DFT results

* MgHfIrAl (F4̄3m, no. 216): SCAN CBM effective mass 1.15 m0
* Cs₂AuH₅ (I4mm, no. 107): PBEsol+D3 CBM effective mass 0.70 m0
* Be2Mg2STe3 (P-4m2): DFT-r2SCAN CBM effective mass 0.35 m0
* Ca4Zr3PbO12 (Im-3m): r²SCAN+rVV10 CBM effective mass 0.37 m0